First-principles data

At the r2SCAN, for its lowest face level, Ti8C7 (Fm-3m, #225) shows a specific surface energy of 1.85 J m⁻² and a work function of 4.11 eV. According to r2SCAN, for its lowest face, cubic double perovskite WZnBa2O6 has a specific surface energy of 0.96 J m⁻² and an ionization potential of the surface of 5.79 eV. According to r2SCAN, for its lowest face, Nb2TiSr2TlRbO10 (Cc, #9) has a specific surface energy of 0.09 J m⁻² and an ionization potential of the surface of 4.19 eV. According to r2SCAN, for its lowest face, Au5MgRa3 (Pmmn, #59) has a specific surface energy of 0.29 J m⁻² and a work function of 1.97 eV.